HfPd (Cmcm)
functional: GGA-PBEsol
density of states within about 0.2 eV of the Fermi energy: 0.675 states/eV per atom
mean Fermi velocity ⟨v_F⟩: 2.902 10⁵ m/s
ħω_p (directional average): 3.446 eV
orientation-averaged ρλ product: 16.58 10⁻¹⁶ Ω m²

HfRhNiCu (Pmmm, No. 47)
functional: GAM
density of states within about 0.2 eV of the Fermi energy: 0.328 states/eV per atom
mean Fermi velocity ⟨v_F⟩: 2.820 10⁵ m/s

BaYAu₂ (P4/mmm, No. 123), at the lattice parameters of BaCaAu₂
functional: GGA-PBEsol
remark: doubtful
density of states within about 0.2 eV of the Fermi energy: 0.717 states/eV per atom
mean Fermi velocity ⟨v_F⟩: 5.013 10⁵ m/s

InPbSb₂ (R-3m, No. 166)
functional: AM05
density of states within about 0.2 eV of the Fermi energy: 0.576 states/eV per atom
mean Fermi velocity ⟨v_F⟩: 9.010 10⁵ m/s